{"compound": "cubic Laves phase GdMg2", "method": "r2SCAN", "field gradient Vzz (Gd) [×10²¹ V/m²]": 6.66, "field gradient's asymmetry (Gd)": 0.00, "quadrupole coupling size (Gd) [MHz]": 205, "highest NQR line (Gd) [MHz]": 102, "field gradient Vzz (Mg) [×10²¹ V/m²]": 0.56, "field gradient's asymmetry (Mg)": 0.74}
{"compound": "LaPd7Zn5", "space_group": "Imm2, #44", "method": "r2SCAN", "field gradient Vzz (La) [×10²¹ V/m²]": -4.99, "field gradient's asymmetry (La)": 0.59, "quadrupole coupling size (La) [MHz]": 24.9, "highest NQR line (La) [MHz]": 5.13}
{"compound": "YBi4S7", "space_group": "Cm, #8", "method": "r²SCAN+rVV10", "field gradient Vzz (Y) [×10²¹ V/m²]": 2.38, "field gradient's asymmetry (Y)": 0.23}
{"compound": "Na3Ba7Pd2", "space_group": "Cmmm, #65", "method": "r2SCAN", "field gradient Vzz (Pd) [×10²¹ V/m²]": 0.67, "field gradient's asymmetry (Pd)": 0.00, "quadrupole coupling size (Pd) [MHz]": 10.6, "highest NQR line (Pd) [MHz]": 3.19}